Calculations on B3Al2Sb5 (I-4m2, tetragonal) (+1% biaxial strain in the (001) plane) with DFT-PBE yield a strain along the (001) plane normal of -0.696 %. With DFT-PBE, we obtain for InGaN2 (P-4m2) (-3% biaxial strain in the (001) plane) a strain along the (001) plane normal of 3.253 %. Calculations on Al4CuRu (P4/mmm, tetragonal) (+1% biaxial strain in the (001) plane) with DFT (r2SCAN) yield a strain along the (001) plane normal of -0.466 %. Calculations on zincblende zinc monoselenide (+0.5% biaxial strain in the (001) plane) with DFT-PBE (remark: doubtful) yield a strain along the (001) plane normal of -0.559 %. With DFT-PBE, we obtain for NiFeB2 (I-4m2, tetragonal) (-2.4% biaxial strain in the (001) plane) a strain along the (001) plane normal of 2.327 %. With DFT-PBEsol, we obtain for Co2Pd3Si10 (I4/mmm) (-1.6% biaxial strain in the (001) plane) a strain along the (001) plane normal of 2.467 %. With DFT-PBEsol, we obtain for rutile germanium(IV) oxide (+0.5% biaxial strain in the (001) plane) a strain along the (001) plane normal of -0.319 %. Calculations on Zn4MgO5 (I-4, tetragonal) (+2% biaxial strain in the (001) plane) with DFT-PBEsol yield a strain along the (001) plane normal of -3.181 %. Calculations on tetragonal AgI (P4/nmm) (+1.5% biaxial strain in the (001) plane) with PBE+D3(BJ) yield a strain along the (001) plane normal of -2.352 %. With DFT-PBE, we obtain for Al4Ni2PtCo (I4/mmm, tetragonal) (-0.5% biaxial strain in the (001) plane) a strain along the (001) plane normal of 0.715 %. With DFT (r2SCAN), we obtain for tetragonal Ruddlesden-Popper Hf2Sr3O7 (I4/mmm, tetragonal) (+1.6% biaxial strain in the (001) plane) a strain along the (001) plane normal of -0.863 %. With DFT-PBEsol, we obtain for Sr2NbTiO6 (P4/mmm) (-1.5% biaxial strain in the (001) plane) a strain along the (001) plane normal of 0.834 %. With DFT-PBEsol, we obtain for FeMnSr2O6 (P4/mmm, tetragonal) (+0.75% biaxial strain in the (001) plane) a strain along the (001) plane normal of -0.514 %. With DFT-PBEsol, we obtain for Al10Cu2Co2Ir (P4mm, tetragonal) (+2% biaxial strain in the (001) plane) (remark: doubtful) a strain along the (001) plane normal of -1.071 %. With DFT-PBE, we obtain for LuCaBaAsO6 (P42/mmc, tetragonal) (+2% biaxial strain in the (001) plane) a strain along the (001) plane normal of -1.067 %. With DFT-PBE, we obtain for ZnCd2Se3 (I-4m2, tetragonal) (-3% biaxial strain in the (001) plane) a strain along the (001) plane normal of 3.735 %. Calculations on Zr4Hf3C2N5 (I4mm, tetragonal) (+1.6% biaxial strain in the (001) plane) with DFT-PBEsol yield a strain along the (001) plane normal of -0.631 %. With DFT-PBEsol, we obtain for PbZnPdRu (P4mm, tetragonal) (-0.8% biaxial strain in the (001) plane) a strain along the (001) plane normal of 0.914 %. Calculations on tetragonal rutile tin(IV) oxide (+2% biaxial strain in the (001) plane) with DFT (LDA) yield a strain along the (001) plane normal of -1.332 %. Calculations on FeGa3 (P42/mnm) (+1.2% biaxial strain in the (001) plane) with DFT (r2SCAN) yield a strain along the (001) plane normal of -1.256 %. With DFT-PBE, we obtain for Fe5Co4Pd (P4/mmm) (+2% biaxial strain in the (001) plane) a strain along the (001) plane normal of -2.719 %. Calculations on Al4Ba (I4/mmm, tetragonal) (+4.5% biaxial strain in the (001) plane) with DFT (LDA) yield a strain along the (001) plane normal of -3.740 %. With DFT-PBE, we obtain for Ti11MgSi8 (P4/m, tetragonal) (-0.8% biaxial strain in the (001) plane) a strain along the (001) plane normal of 0.827 %. With DFT-PBEsol, we obtain for Al10Ni3Rh2 (P4/mmm, tetragonal) (+1.5% biaxial strain in the (001) plane) a strain along the (001) plane normal of -0.728 %.